{"formula": "CsNa₂RbS₂", "sg": "P4mm", "xc": "SOGGA11", "softest optical mode frequency at q = 0 (negative if unstable) [cm^-1]": 25.00, "mean clamped-ion dielectric constant": 3.672, "n∞ (orientational average)": 1.916, "Δn (ne − no)": -0.136}
{"formula": "In4N2PAs", "sg": "Pmm2", "xc": "DFT (r2SCAN)", "softest optical mode frequency at q = 0 (negative if unstable) [cm^-1]": 61.76}
{"formula": "MgO₄Sn₃", "sg": "Amm2", "xc": "r2SCAN+rVV10", "softest optical mode frequency at q = 0 (negative if unstable) [cm^-1]": 84.80}
{"formula": "ScGa3Al2N6", "sg": "P-4m2", "xc": "DFT-PBEsol", "softest optical mode frequency at q = 0 (negative if unstable) [cm^-1]": 93.20, "mean clamped-ion dielectric constant": 5.717, "directionally averaged lattice thermal conductivity κL at room temperature [W/(m·K)]": 59.95, "lattice thermal conductivity perpendicular to the c axis at room temperature [W/(m·K)]": 76.72, "c-axis lattice thermal conductivity at room temperature [W/(m·K)]": 26.42, "directionally averaged lattice thermal conductivity at room temperature without isotope scattering [W/(m·K)]": 63.07}
{"formula": "ferruccite (NaBF4)", "sg": "Cmcm", "xc": "DFT-PBEsol", "softest optical mode frequency at q = 0 (negative if unstable) [cm^-1]": 41.90}
{"formula": "AsO₆PSn", "sg": "P312", "xc": "DFT-PBEsol", "softest optical mode frequency at q = 0 (negative if unstable) [cm^-1]": 56.55}
{"formula": "C₄HfMoSi₂", "sg": "P3m1", "xc": "DFT-PBEsol", "softest optical mode frequency at q = 0 (negative if unstable) [cm^-1]": 26.99}
{"formula": "AuPd₂Zr", "sg": "I4/mmm", "case": "at 5 GPa", "xc": "EAM (force field)", "softest optical mode frequency at q = 0 (negative if unstable) [cm^-1]": 99.61}
{"formula": "HfNi₄Si₄Ta", "sg": "Cmmm", "xc": "DFT-PBEsol", "softest optical mode frequency at q = 0 (negative if unstable) [cm^-1]": 94.70}
{"formula": "CsLi₂RbTe₂", "sg": "P4mm", "xc": "DFT (r2SCAN)", "softest optical mode frequency at q = 0 (negative if unstable) [cm^-1]": 52.12, "mean clamped-ion dielectric constant": 4.164, "n∞ (orientational average)": 2.041, "Δn (ne − no)": -0.081}
{"formula": "Ru4NiAu", "sg": "P4/mmm", "xc": "DFT-PBEsol", "softest optical mode frequency at q = 0 (negative if unstable) [cm^-1]": 81.01}
{"formula": "GaLa₃Zn₂", "sg": "Cmmm", "xc": "PET-OMat-S (machine-learned potential)", "softest optical mode frequency at q = 0 (negative if unstable) [cm^-1]": 23.11}
{"formula": "Cu₂Ni₃", "sg": "R-3m", "case": "at 8 GPa", "xc": "DFT (r2SCAN)", "softest optical mode frequency at q = 0 (negative if unstable) [cm^-1]": 83.12}
{"formula": "MgHg2Te3", "sg": "P3m1", "xc": "DFT-PBEsol", "softest optical mode frequency at q = 0 (negative if unstable) [cm^-1]": 19.90, "directionally averaged lattice thermal conductivity κL at room temperature [W/(m·K)]": 1.710, "lattice thermal conductivity perpendicular to the c axis at room temperature [W/(m·K)]": 1.908, "directionally averaged lattice thermal conductivity at room temperature without isotope scattering [W/(m·K)]": 1.719}
{"formula": "Ag₃FO₄Te", "sg": "P-43m", "xc": "SevenNet-0 (machine-learned potential)", "softest optical mode frequency at q = 0 (negative if unstable) [cm^-1]": 31.67}
{"formula": "K₂Li₂SeTe", "sg": "P4mm", "case": "+2.4% uniaxial strain along [110]", "xc": "DFT-PBEsol", "softest optical mode frequency at q = 0 (negative if unstable) [cm^-1]": 78.64, "mean clamped-ion dielectric constant": 4.379, "n∞ (orientational average)": 2.093}
{"formula": "Ag₃Al₂GaLi₃Sc₃", "sg": "Imm2", "case": "+1% biaxial strain in the (001) plane, other dimensions held", "xc": "DFT (r2SCAN)", "softest optical mode frequency at q = 0 (negative if unstable) [cm^-1]": 67.27}
{"formula": "hcp nickel", "sg": "P6₃/mmc", "case": "+1.5% shear strain between [1-100] and [11-20]", "xc": "ADP (force field)", "softest optical mode frequency at q = 0 (negative if unstable) [cm^-1]": 139.5}
{"formula": "NbTaV", "sg": "Imma", "case": "+3% shear strain between [100] and [001]", "xc": "DFT-PBEsol", "softest optical mode frequency at q = 0 (negative if unstable) [cm^-1]": 91.87}
{"formula": "Rb2HgF6", "sg": "Fm-3m", "xc": "DFT (r2SCAN)", "softest optical mode frequency at q = 0 (negative if unstable) [cm^-1]": 69.43}
{"formula": "Ca₂H₄Pt", "sg": "I4/mmm", "xc": "DFT-PBEsol", "softest optical mode frequency at q = 0 (negative if unstable) [cm^-1]": 124.8}
{"formula": "Mg2AuCu3", "sg": "R-3m", "xc": "SevenNet-0 (machine-learned potential)", "softest optical mode frequency at q = 0 (negative if unstable) [cm^-1]": 56.77}
{"formula": "HKPd₂", "sg": "Fd-3m", "xc": "optB88-vdW", "softest optical mode frequency at q = 0 (negative if unstable) [cm^-1]": 55.85}
{"formula": "AuSiAs", "sg": "R3m", "xc": "DFT-PBEsol", "softest optical mode frequency at q = 0 (negative if unstable) [cm^-1]": 76.76}